Computed values

trigonal SnTiS₄ [P3m1, no. 156]; PET-MAD-S 1.6+D3(BJ) (machine-learned potential); softest optical mode frequency at q = 0 (negative if unstable): 28.97 cm^-1
tetragonal In₂GaAlSb₄ [P4̄m2, no. 115]; PBEsol; cell volume per atom: 31.6 Å³ per atom
MoO₃, two-dimensional structure, biaxial strain ε∥ = -2%; r²SCAN; electron affinity (EA): 6.92 eV
Ga2In2AsSb3 [Pm], -1% biaxial strain in the (100) plane; r²SCAN; elastic strain energy: 2.228 meV atom⁻¹; direction-averaged in-plane stress σip (positive for tension): -1.159 GPa
orthorhombic VW₃ [Cmmm, no. 65], (010) plane strained biaxially by +0.8%; PBEsol (remark: without LO-TO splitting); highest optical phonon frequency at Γ: 267 cm^-1
K2ClBr [R-3m], +3% uniaxial strain along [11-20]; HSE06@PBE; calculated Eg (direct): 5.571 eV
SnZrSe₄, two-dimensional structure; LDA (VWN); DOS within ~0.2 eV of EF: 0.209 states/eV per atom
tetragonal HfZr₃O₈ [I4̄2m, no. 121], (001) plane strained biaxially by -3.6%; PBE; calculated Eg (direct): 4.460 eV
monoclinic Sc₂ZnSiO₆ [P2₁/c, no. 14]; PBEsol; lattice constant a: 4.941 Å; unit cell dimension b: 5.284 Å; c-axis lattice parameter: 8.766 Å; ρ: 4.857 g/cc; nearest-neighbor distance averaged over all atoms: 1.871 Å; lattice angle β of the conventional cell: 123.4 °
monoclinic YSc₅GaN₇ [Cm, no. 8]; PBEsol; heat of formation: -1.73 eV per atom
monoclinic Mn₂PI [Cm, no. 8], [100] axis strained by -3%, remaining dimensions unchanged; HSE06; magnetization M: 0.00 μB per atom
trigonal Zn₂Cl₃Br [P3m1, no. 156]; LDA; cell volume per atom: 20.5 Å³ per atom
hexagonal SnReS₄ [P6̄m2, no. 187], -3% [11̄00] uniaxial strain; PBE+D3(BJ); cell volume per atom: 19.4 Å³ per atom
HfMoSe2Te2, sheet; WC; DOS within ~0.2 eV of EF: 0.619 states/eV per atom
hexagonal CeH₃O₃ [P6₃/m, no. 176]; PBE; ρ: 4.510 g/cc; nearest-neighbor distance averaged over all atoms: 1.200 Å; lattice constant a: 6.577 Å; c-axis lattice parameter: 3.757 Å; Ce-site bond length averaged over the 15 nearest neighbours: 2.695 Å; vs experiment: a = 6.5, c = 3.82 Å (hexagonal)
α′-NaV₂O₅, relaxed from the Pmn2_1 phase; r2SCAN+rVV10; magnetization M: 0.12 μB per atom